Computed values

intermetallic Ta6Mo [R-3m] by DFT-PBEsol → average DOS within approximately ±0.4 eV of the Fermi level 1.169 states/eV per atom
ordered Cs0.5K0.5ClF [I4mm], neutral Cs monovacancy, supercell of 30 atoms by GAM → net μ_spin per cell 1 μ_B, largest local magnetic moment (spin contribution) 0.119 μ_B
intermetallic NaSrBi, (10-10) slab, ca. 7 Å thick, in the ordered crystal's own setting, outermost Sr sites occupied by Ba by DFT-HSE06 → E_vac − E_VBM 2.93 eV
intermetallic YMnCo4 [F-43m], Mn-site Fe, site fraction 1/4 by MACE-MPA-0 (machine-learned potential) → substitutional energy 0.22 eV
intermetallic Ir3Co(100) surface [I4/mmm], slab thickness = 5.6 Å by DFT-PBEsol (remark: doubtful) → specific surface energy 3.25 J/m2
intermetallic Pd2Au3Sn2(010) surface [C2/m], slab thickness = 3.5 Å by DFT-PBEsol → mean nearest-neighbour distance 2.657 Å, z_max − z_min of the slab's atomic positions 2.176 Å, smallest interatomic separation 2.582 Å
strontium tin oxide (SrSnO3) [P2_1/m], neutral Sr monovacancy, supercell of 30 atoms by DFT-PBEsol → net μ_spin per cell 2 μ_B, largest local magnetic moment (spin contribution) 0.395 μ_B
ordered In0.2Ga0.8P0.4As0.6(100) surface [I-4m2], slab thickness = 6.0 Å by DFT-PBEsol → E_vac − E_VBM 5.01 eV
intermetallic LaCoNiGa5 [Imm2] by DFT-r2SCAN → average nearest-neighbor distance around Ni (CN = 7) 2.436 Å
rubidium sodium oxide (RbNaO) [P4/nmm], (100)-oriented surface, slab thickness = 10.1 Å by DFT-r2SCAN → E_vac − E_VBM 2.50 eV
Ti3Sn [Pm-3m], As substituting for Ti, 1 in 24 by DFT-r2SCAN → average distance from the impurity site to the 12 nearest atoms 2.902 Å, relative change in volume per atom -0.430 %
intermetallic SrCa2Zn9 [R-3m] by DFT-HSE06 → formation energy -0.23 eV/atom
intermetallic TiNb2Mo(110) surface [Fm-3m], slab thickness = 11.3 Å by DFT-r2SCAN → mean nearest-neighbour distance 2.719 Å, z_max − z_min of the slab's atomic positions 9.189 Å, smallest interatomic separation 2.620 Å
intermetallic Sr2Pd2Bi3, (100) slab, ca. 11 Å thick, in the ordered crystal's own setting, outermost Bi sites occupied by As by DFT-PBEsol (remark: doubtful) → average DOS within approximately ±0.2 eV of the Fermi level 0.290 states/eV per atom
intermetallic Fe2Pd8Ag, (100) slab, ca. 13 Å thick, in the ordered crystal's own setting, outermost Fe sites occupied by Ru by DFT-PBEsol → mean nearest-neighbour distance 2.612 Å, z_max − z_min of the atomic positions 12.24 Å, nearest-neighbour distance from a substitution site to the rest of the slab 2.553 Å
ZnSiO3(11-20) surface [R3m], slab thickness = 7.8 Å by optPBE-vdW (remark: doubtful: it includes the strain energy of another functional's geometry) → specific surface energy -0.01 J/m2
ordered ZnS0.4Se0.2Te0.4(010) surface [Cm], slab thickness = 4.0 Å by DFT (LDA) → electron affinity χ 3.13 eV
Ca2GeS4 [Fddd], (001) surface, 7.5 Å film by r2SCAN+D3(BJ) → electron affinity χ 3.70 eV
scheelite-type LuVO4, Lu-site Ag, site fraction 1/8 by DFT-HSE06 → substitutional energy 12.47 eV
intermetallic Fe3PtPd3Ni5 [Pm], neutral Ni-on-Pd antisite (next to 4 Fe, 3 Ni, 3 Pd and 2 Pt), 24-atom supercell, referenced to the pure elements by MACE-MPA-0 (machine-learned potential) → defect formation enthalpy ΔHf 0.03 eV
Al2B3P4As(11-20) surface [R3m], slab thickness = 3.5 Å by DFT-PBEsol → E_vac − E_VBM 5.35 eV
WSn3S5Se3 [Cm], S-site Bi (site 1 of 3), site fraction 1/10 by DFT-HSE06 → substitutional energy 0.17 eV
SrScCuSSe2 [Cmcm], (110) surface, 11.2 Å film by DFT-HSE06 → computed bandgap energy 2.02 eV
Cs2CuAuCl2Br4 [I4/mmm], (100) surface, 7.5 Å film by DFT-r2SCAN → specific surface energy 0.15 J/m2
VRh3 [Pm-3m], (311) surface, 5.7 Å film by r2SCAN+D3(BJ) → average DOS within approximately ±0.2 eV of the Fermi level 1.023 states/eV per atom
cesium lithium cadmium telluride (CsLiCdTe2) [I-4m2] by DFT-HSE06 → unit-cell parameter a 4.665 Å, c 15.89 Å
intermetallic In2Sn5(100) surface [Immm], slab thickness = 5.0 Å by HSEsol (remark: doubtful: it includes the strain energy of another functional's geometry) → specific surface energy 0.44 J/m2
NiB2O4 [C2/c] by DFT-HSE06 (remark: not the ground state) → computed width of the largest electronic gap close to EF 5.000 eV, computed HOMO-LUMO energy gap ΔEHL 5.000 eV, largest local magnetic moment (spin contribution) 1.742 μ_B
FeAsO4(100) surface [Pmn2_1], slab thickness = 11.6 Å by MACE-MPA-0 (machine-learned potential) (remark: not the ground state) → specific surface energy 0.45 J/m2
Co5Cu [P-6m2], (11-20) surface, 7.4 Å film by MEAM (force field) → specific surface energy 2.02 J/m2
ordered CaSe0.25Te0.75 [Cmmm], Se-site I, site fraction 1/4 by DFT-PBEsol → substitutional energy 1.08 eV
Ag2GeTe3(110) surface [Cmc2_1], slab thickness = 13.2 Å by HISS → computed bandgap energy 1.47 eV; vs experiment: bulk Ag2GeTe3 (phase not stated): band gap = 0.25 eV (existence of the compound disputed)